{"compound": "RbLiGeF₆", "space_group": "P312", "system": "+1% biaxial strain in the (11-20) plane", "method": "DFT-PBEsol", "average volume per atom [Å³ per atom]": 15.6}
{"compound": "Li₄MnVAs₃O₁₂", "space_group": "P1", "method": "PET-OMat-S (machine-learned potential)", "average volume per atom [Å³ per atom]": 12.8}
{"compound": "Fe", "space_group": "Fm-3m", "system": "+1.5% uniaxial strain along [111]", "method": "DFT-r2SCAN", "remark": "doubtful", "largest local magnetic moment (spin contribution) [μ_B]": 2.939, "E_strain [meV per atom]": 1.905, "σ_uniaxial (tensile > 0) [GPa]": 2.951, "experimental value": "unstrained Fe (γ, Fm-3m): ordered moment 0.7 μB (for Fe, neutron diffraction)"}
{"compound": "Au₂In₄Sn intermetallic", "space_group": "I4mm", "method": "DFT-r2SCAN", "a-axis length [Å]": 3.301, "lattice constant c [Å]": 29.96, "ρ [g/cm3]": 9.889, "mean nearest-neighbour distance [Å]": 3.028}